Computed values

V2WN3 in P3 by r2SCAN meta-GGA => calculated band gap 0.00 eV
ordered Al0.5In0.5CrO4 in P-3m1, at the lattice parameters of ScInCr2O8 by r2SCAN meta-GGA => calculated band gap 1.92 eV
GaBP2 in P3m1, +0.8% biaxial strain in the (11-20) plane by M08-HX => calculated band gap 2.98 eV
C12H24N2S2 in P-1 by MS-B86bl => calculated band gap 2.15 eV